DFT results

a shorted capacitor of polar (Pca21) Hf0.5Zr0.5O2 (001) between O-ended RuO2(100) electrodes, 8 cation planes thick, ordered alloy, rutile RuO2 strained to fit the film, abrupt single-domain model, polarization counted from cubic fluorite, with 1/2 H added for each outermost cation at its top interface, polarized toward the top interface, at the interface that the polarization points toward | r2SCAN+rVV10 (remark: not checked against measurements; an electrode reconstructed; the film reconstructed here) | interfacial separation (outermost film cations to first electrode plane): 1.42 angstrom | buckling of the first electrode layer: 0.35 angstrom | σ_Bader (electrode half next to the interface): -4.32 e/nm² | Bader atomic charge averaged over the film's outermost H atoms: 0.65 e | Bader atomic charge averaged over the film's outermost O atoms: -1.23 e | maximum height of the film's H atoms above its outermost cation plane: 1.95 angstrom
shorted FeCAP made of (001)-oriented Pca21 Hf₀.₅Zr₀.₅O₂ and (111)-oriented, titanium-terminated TiN electrodes, 8 cation planes thick, ordered alloy, rock-salt TiN strained to fit the film, abrupt single-domain model, polarization counted from cubic fluorite, with Ta in place of the metal of the electrode's first plane at its top interface, polarized away from the top interface, at the interface that the polarization points toward | r2SCAN+rVV10 (remark: not checked against measurements; the film became distorted at an interface; the film reconstructed here) | interfacial separation (outermost film cations to first electrode plane): 2.63 angstrom | buckling of the first electrode layer: 0.24 angstrom | σ_Bader (electrode half next to the interface): 5.50 e/nm² | Bader atomic charge averaged over the film's outermost O atoms: -1.41 e | maximum height of the film's O atoms above its outermost cation plane: 1.55 angstrom
a shorted capacitor of polar (Pca21) Hf0.5Zr0.5O2 (001) between W(110) electrodes, 8 cation planes thick, ordered alloy, bcc W strained to fit the film, abrupt single-domain model, polarization counted from cubic fluorite, with Pt in place of the metal of the electrode's first plane at its top interface, polarized away from the top interface, at the interface that the polarization points toward | r2SCAN+rVV10 (remark: not checked against measurements; an electrode reconstructed) | interfacial separation (outermost film cations to first electrode plane): 2.58 angstrom | buckling of the first electrode layer: 0.33 angstrom | σ_Bader (electrode half next to the interface): 0.25 e/nm² | Bader atomic charge averaged over the film's outermost O atoms: -1.26 e | maximum height of the film's O atoms above its outermost cation plane: 0.93 angstrom
a shorted capacitor of polar (Pca21) Hf0.5Zr0.5O2 (001) between Mo(110) electrodes, 8 cation planes thick, ordered alloy, bcc Mo strained to fit the film, abrupt single-domain model, polarization counted from cubic fluorite, with W in place of the metal of the electrode's first plane at its top interface, polarized away from the top interface, at the interface that the polarization points away from | r2SCAN+rVV10 (remark: not checked against measurements) | interfacial separation (outermost film cations to first electrode plane): 2.79 angstrom | buckling of the first electrode layer: 0.26 angstrom | σ_Bader (electrode half next to the interface): 3.24 e/nm² | Bader atomic charge averaged over the film's outermost O atoms: -1.26 e | maximum height of the film's O atoms above its outermost cation plane: 1.48 angstrom